Crystal & Method & Areal energy density of the interface [J/m²] \\
\hline
AlAs (110)/YSb interface & DFT (r2SCAN) & 0.78 \\
BAs (001)/Ni$_{3}$B interface & DFT (r2SCAN) & 1.25 \\
SiGe (001)/OsO$_{2}$ interface & DFT (r2SCAN) & -2.37 \\
ScGa3 on SiGe(001) & DFT (r2SCAN) & 0.61 \\
4H-SiC (0001)/ZrOs interface & DFT (r2SCAN) & 1.98 \\
Ge (111)/Pd$_{2}$Ga interface & DFT (r2SCAN) & 0.68 \\
Si (111)/Y$_{2}$C interface & DFT (r2SCAN) & -0.70 \\
β-Ga$_{2}$O$_{3}$ (010)/VP$_{4}$ interface & DFT (r2SCAN) & 1.59 \\
GaN (0001)/PdAs$_{2}$ interface & DFT (r2SCAN) & 1.90 \\
Nb on β-Ga2O3(-201) & DFT (r2SCAN) & -0.56 \\
CdTe (110)/Cu interface & DFT (r2SCAN) & 1.05 \\
ZnSe (110)/HfZn$_{2}$ interface & DFT (r2SCAN) & 1.13 \\
diamond (001)/Sr$_{5}$Si$_{3}$ interface & DFT (r2SCAN) & 3.83 \\
ZnO (0001)/Ti$_{2}$AlN interface & DFT (r2SCAN) & -4.93 \\
ZnSe (001)/TiN interface & DFT (r2SCAN) & 1.23 \\
Ru2Si on GaN(10-10) & DFT (r2SCAN) & 1.87 \\
ZnSe (110)/PdCoO$_{2}$ interface & DFT (r2SCAN) & -0.75 \\
AlAs (001)/Rh interface & DFT (r2SCAN) & -0.11 \\
Si (111)/Cr$_{3}$Ga interface & DFT (r2SCAN) & 0.67 \\
BP (110)/Ti$_{2}$Pd$_{3}$ interface & DFT (r2SCAN) & 1.31 \\
3C-SiC (001)/Zr$_{3}$Si$_{2}$ interface & DFT (r2SCAN) & 1.65 \\
6H-SiC (000$\bar{1}$)/ScSe interface & DFT (r2SCAN) & 1.29 \\
ErPt2 on 6H-SiC(0001) & DFT (r2SCAN) & 1.25 \\
O-terminated diamond (001)/V$_{3}$Rh interface & DFT (r2SCAN) & -4.51 \\